First-principles data

1. Be-substituted GaAlAs2 (P-4m2, 12.5% of the Al sublattice, dopant concentration 1.4×10²¹ cm⁻³), periodically doped ordered alloy, neutral impurities, r2SCAN cell parameters from before doping, excluding SOC: LAK on r²SCAN geometries (remark: the same calculation in HSE06 missed its lab check) rise of the absorption edge (undoped host with as many holes in rigid bands) 0.330 eV, optical effective mass (undoped host with as many holes in rigid bands) 0.526 m_e, unscreened plasma energy (undoped host with as many holes in rigid bands) 1.89 eV
2. Br-doped ZnTe (F-43m, 6.25% of Te sites substituted, 1.1×10²¹ cm⁻³), periodic doping, neutral charge state, lattice vectors held at pristine r2SCAN+rVV10 values, SOC off: HSE06 on r²SCAN geometries (remark: this method missed its lab check; the sampled k-points may miss some valleys) rise of the absorption edge (undoped host with as many electrons in jellium) 0.785 eV, optical effective mass (undoped host with as many electrons in jellium) 0.275 m_e, unscreened plasma energy (undoped host with as many electrons in jellium) 2.36 eV
3. Ia-3 phase of In2O3 with titanium incorporated at 1.56% of its indium sites (4.8×10²⁰ dopants per cm³), periodically repeated neutral dopants, site with 6 O neighbors and point symmetry 2, r2SCAN lattice constants of the pristine host, no SOC: LAK on r²SCAN geometries (remark: the same calculation in HSE06 missed its lab check; another form is close in energy, and other methods may prefer it) rise of the absorption edge (undoped host with as many electrons in rigid bands) 0.821 eV, optical effective mass (undoped host with as many electrons in rigid bands) 0.335 m_e, unscreened plasma energy (undoped host with as many electrons in rigid bands) 1.40 eV
4. ZnO in the P63mc structure containing 5.9×10²⁰ iodine impurities per cubic centimeter on 1.39% of the oxygen lattice positions, neutral dopants in a periodic supercell, undoped r2SCAN lattice parameters, without SOC: r²SCAN (remark: the same calculation in HSE06 missed its lab check) rise of the absorption edge (undoped host with as many electrons in rigid bands) 0.956 eV, optical effective mass (undoped host with as many electrons in rigid bands) 0.395 m_e, unscreened plasma energy (undoped host with as many electrons in rigid bands) 1.43 eV